Crystal & Symmetry & Theory & Remark & Result \\
\hline
tetragonal Ni2CuAl & I-4m2, tetragonal & PET-OMat-S (machine-learned potential) & - & shear modulus (Hill average) 58.60 GPa; Young's modulus (Hill average) 157.0 GPa; elastic constant C11 211.2 GPa; elastic constant C12 128.5 GPa; elastic constant C13 149.7 GPa; elastic constant C33 194.2 GPa \\
MoAuZn & P4mm & PET-OMAD-S (machine-learned potential) & - & shear modulus (Hill average) 53.50 GPa; Young's modulus (Hill average) 145.6 GPa; elastic constant C11 282.9 GPa; elastic constant C12 144.3 GPa; elastic constant C13 140.6 GPa; elastic constant C33 189.7 GPa \\
monoclinic ordered InSb0.75P0.25 & Cm, monoclinic & DFT (PBEsol) & - & shear modulus (Hill average) 21.51 GPa; Young's modulus (Hill average) 55.90 GPa; highest zone-centre vibration of the computed cell 281.4 cm⁻¹; energy of mixing from InSb and InP in the P63mc structure 36.69 meV/atom; Poisson's ratio (Hill average) 0.300; Vickers hardness (empirical estimate) 3.248 GPa \\
orthorhombic Nb3C & Immm, orthorhombic & SevenNet-0 (machine-learned potential) & doubtful: the cell is unstable against strain in DFT & shear modulus (Hill average) 43.90 GPa; Young's modulus (Hill average) 121.9 GPa; Poisson's ratio (Hill average) 0.389; longitudinal speed of sound in a polycrystal 5.590 km/s; transverse speed of sound in a polycrystal 2.387 km/s; elastic Debye temperature 321.0 K \\
orthorhombic NdGeBi & Cmcm, orthorhombic & SevenNet-l3i5 (machine-learned potential) & - & shear modulus (Hill average) 23.30 GPa; Young's modulus (Hill average) 61.21 GPa; Poisson's ratio (Hill average) 0.313; longitudinal speed of sound in a polycrystal 3.189 km/s; transverse speed of sound in a polycrystal 1.663 km/s; elastic Debye temperature 182.5 K \\
In3GaAlP5 & Imm2 & PET-OMAD-S (machine-learned potential) & - & shear modulus (Hill average) 34.15 GPa; Young's modulus (Hill average) 88.25 GPa; Poisson's ratio (Hill average) 0.292; Vickers hardness (empirical estimate) 5.157 GPa; longitudinal speed of sound in a polycrystal 5.224 km/s; transverse speed of sound in a polycrystal 2.832 km/s \\
Gd3GaO6 & R3 & MACE-MPA-0 (machine-learned potential) & - & shear modulus (Hill average) 47.05 GPa; Young's modulus (Hill average) 125.6 GPa; highest zone-centre vibration of the computed cell 568.6 cm⁻¹; energy of mixing from Ga2O3 and Gd2O3 in the R-3c structure 60.69 meV/atom; Poisson's ratio (Hill average) 0.335; longitudinal speed of sound in a polycrystal 4.992 km/s \\
orthorhombic CrRe3Fe2Al2 & Fmmm, orthorhombic & SevenNet-0 (machine-learned potential) & doubtful: it relaxed to a cell whose proportions differ from the given one's by over 8% & shear modulus (Hill average) 38.75 GPa; Young's modulus (Hill average) 109.2 GPa; highest zone-centre vibration of the computed cell 348.3 cm⁻¹; energy of mixing from Cr2FeAl and Re2FeAl in the Pmmm structure -30.16 meV/atom; Poisson's ratio (Hill average) 0.410; longitudinal speed of sound in a polycrystal 4.582 km/s \\
trigonal NiAuPb2 & P-3m1, trigonal & PET-OMat-S (machine-learned potential) & - & shear modulus (Hill average) 20.81 GPa; Young's modulus (Hill average) 56.56 GPa; elastic constant C11 85.77 GPa; elastic constant C12 50.46 GPa; elastic constant C13 53.76 GPa; elastic constant C33 125.5 GPa \\
monoclinic AgGaSO5 & C2/c, monoclinic & MACE-MPA-0 (machine-learned potential) & - & shear modulus (Hill average) 21.96 GPa; Young's modulus (Hill average) 59.58 GPa; Poisson's ratio (Hill average) 0.357; longitudinal speed of sound in a polycrystal 4.523 km/s; transverse speed of sound in a polycrystal 2.135 km/s; elastic Debye temperature 308.4 K \\
Sr4SSe3 & Pmmm & PET-MAD-S 1.6 (machine-learned potential) & - & shear modulus (Hill average) 31.53 GPa; Young's modulus (Hill average) 77.11 GPa; highest zone-centre vibration of the computed cell 214.7 cm⁻¹; Poisson's ratio (Hill average) 0.223; longitudinal speed of sound in a polycrystal 4.543 km/s; transverse speed of sound in a polycrystal 2.713 km/s \\
Cs2ScBiTe4 & P2/m & PET-MAD-S 1.6 (machine-learned potential) & - & shear modulus (Hill average) 16.89 GPa; Young's modulus (Hill average) 42.19 GPa; highest zone-centre vibration of the computed cell 190.5 cm⁻¹; Poisson's ratio (Hill average) 0.249; longitudinal speed of sound in a polycrystal 3.028 km/s; transverse speed of sound in a polycrystal 1.750 km/s \\